LaAlSe3 (I-4m2) | PBE+D3(BJ) (remark: doubtful: the cell is unstable against strain in DFT) | elastic stiffness constant C11: 102.8 GPa | elastic stiffness constant C12: 44.99 GPa | elastic stiffness constant C13: 35.78 GPa | elastic stiffness constant C33: 101.7 GPa | elastic stiffness constant C44: -33.46 GPa
Li3Cu3PAs (P3m1) | PET-OMat-S (machine-learned potential) | elastic stiffness constant C11: 122.6 GPa | elastic stiffness constant C12: 64.78 GPa | elastic stiffness constant C13: 18.30 GPa | elastic stiffness constant C33: 126.8 GPa | elastic stiffness constant C44: -24.18 GPa
V3Al (Pm-3n) | DFT-PBE (remark: doubtful: the cell is unstable against strain in DFT) | elastic stiffness constant C11: 210.9 GPa | elastic stiffness constant C12: 143.2 GPa | elastic stiffness constant C44: -0.02 GPa
FeIrPt2 (Fm-3m) | SevenNet-0 (machine-learned potential) | elastic stiffness constant C11: 210.0 GPa | elastic stiffness constant C12: 281.4 GPa | elastic stiffness constant C44: 101.6 GPa
Rb2CdHfSe4 (P-6m2) | PET-OMat-S (machine-learned potential) | elastic stiffness constant C11: 36.58 GPa | elastic stiffness constant C12: 36.82 GPa | elastic stiffness constant C13: 7.09 GPa | elastic stiffness constant C33: 14.77 GPa | elastic stiffness constant C44: 6.68 GPa
Ca2ZnAs2 (I4/mmm) | PBEsol+D3(BJ) (remark: doubtful: the cell is unstable against strain in DFT) | elastic stiffness constant C11: 85.92 GPa | elastic stiffness constant C12: 42.57 GPa | elastic stiffness constant C13: 0.15 GPa | elastic stiffness constant C33: 92.91 GPa | elastic stiffness constant C44: -100.8 GPa
GePbCSn (P3m1) | PET-OMAD-S (machine-learned potential) | elastic stiffness constant C11: 107.3 GPa | elastic stiffness constant C12: 46.47 GPa | elastic stiffness constant C13: 47.50 GPa | elastic stiffness constant C33: 77.15 GPa | elastic stiffness constant C44: -0.93 GPa
Mg2AsI (R3m) | PET-MAD-S 1.6 (machine-learned potential) | elastic stiffness constant C11: 55.46 GPa | elastic stiffness constant C12: 28.54 GPa | elastic stiffness constant C13: 7.70 GPa | elastic stiffness constant C33: -1.93 GPa | elastic stiffness constant C44: 3.72 GPa
Pb2SbI (P4/mmm) | PET-MAD-S 1.6 (machine-learned potential) | elastic stiffness constant C11: 49.88 GPa | elastic stiffness constant C12: 45.87 GPa | elastic stiffness constant C13: 12.56 GPa | elastic stiffness constant C33: 94.22 GPa | elastic stiffness constant C44: 0.13 GPa
LiAu (Pm-3m), on the lattice of LiHg | PET-MAD-S 1.6 (machine-learned potential) | elastic stiffness constant C11: 29.10 GPa | elastic stiffness constant C12: 29.89 GPa | elastic stiffness constant C44: 23.20 GPa
CuSnO3 (copper(II) stannate) (R-3) | SevenNet-0 (machine-learned potential) | elastic stiffness constant C11: 207.2 GPa | elastic stiffness constant C12: 196.8 GPa | elastic stiffness constant C13: 114.2 GPa | elastic stiffness constant C33: 180.7 GPa | elastic stiffness constant C44: -78.05 GPa
SbBa3 (Fm-3m) | MACE-MPA-0 (machine-learned potential) | elastic stiffness constant C11: 0.87 GPa | elastic stiffness constant C12: 19.66 GPa | elastic stiffness constant C44: -9.94 GPa
Zn2NBr (P3m1) | vdW-DF-cx | elastic stiffness constant C11: 152.7 GPa | elastic stiffness constant C12: 72.85 GPa | elastic stiffness constant C13: 17.29 GPa | elastic stiffness constant C33: 75.95 GPa | elastic stiffness constant C44: -1.11 GPa
Cu2WO4 (Fd-3m) | DFT-PBEsol (remark: doubtful: the cell is unstable against strain in DFT) | elastic stiffness constant C11: 97.08 GPa | elastic stiffness constant C12: 137.3 GPa | elastic stiffness constant C44: 18.78 GPa
AgCu2Sn (F-43m) | PET-OMat-S (machine-learned potential) | elastic stiffness constant C11: 81.85 GPa | elastic stiffness constant C12: 100.6 GPa | elastic stiffness constant C44: 22.11 GPa
SnZnO2 (P4mm) | rVV10 | elastic stiffness constant C11: 92.99 GPa | elastic stiffness constant C12: 86.74 GPa | elastic stiffness constant C13: 13.77 GPa | elastic stiffness constant C33: 22.16 GPa | elastic stiffness constant C44: -3.33 GPa
SbBN2 (R3m) | PET-OMat-S (machine-learned potential) | elastic stiffness constant C11: 340.3 GPa | elastic stiffness constant C12: 154.5 GPa | elastic stiffness constant C13: 15.42 GPa | elastic stiffness constant C33: 161.5 GPa | elastic stiffness constant C44: -14.88 GPa
Cu (copper) (I4/mmm) | EAM (force field) (remark: doubtful: the cell is unstable against strain in DFT) | elastic stiffness constant C11: 102.7 GPa | elastic stiffness constant C12: 143.0 GPa | elastic stiffness constant C13: 127.9 GPa | elastic stiffness constant C33: 159.5 GPa | elastic stiffness constant C44: 79.21 GPa
ordered Sb0.5P1.5Al (P3m1) | DFT-PBEsol (remark: doubtful: the cell is unstable against strain in DFT) | elastic stiffness constant C11: 30.03 GPa | elastic stiffness constant C12: 115.7 GPa | elastic stiffness constant C13: 30.28 GPa | elastic stiffness constant C33: 95.71 GPa | elastic stiffness constant C44: -305.6 GPa
LiBiO2 (R-3m) | DFT-PBE (remark: doubtful: the cell is unstable against strain in DFT) | elastic stiffness constant C11: 140.9 GPa | elastic stiffness constant C12: 69.53 GPa | elastic stiffness constant C13: 34.27 GPa | elastic stiffness constant C33: 95.70 GPa | elastic stiffness constant C44: 15.84 GPa
Mg4GeSnO8 (P3m1) | rigid-ion Morse (force field) | elastic stiffness constant C11: 114.3 GPa | elastic stiffness constant C12: 94.87 GPa | elastic stiffness constant C13: 59.98 GPa | elastic stiffness constant C33: 271.1 GPa | elastic stiffness constant C44: 20.24 GPa
WRh (Pm-3m) | DFT-PBE (remark: doubtful: the cell is unstable against strain in DFT) | elastic stiffness constant C11: 24.71 GPa | elastic stiffness constant C12: 394.5 GPa | elastic stiffness constant C44: 73.13 GPa
Bi (elemental bismuth) (Im-3m) | SevenNet-0 (machine-learned potential) | elastic stiffness constant C11: 50.77 GPa | elastic stiffness constant C12: 52.46 GPa | elastic stiffness constant C44: 9.82 GPa
Mn4AuZn3 (P4/mmm) | MACE-MPA-0 (machine-learned potential) | elastic stiffness constant C11: 103.7 GPa | elastic stiffness constant C12: 106.0 GPa | elastic stiffness constant C13: 100.2 GPa | elastic stiffness constant C33: 131.9 GPa | elastic stiffness constant C44: 89.59 GPa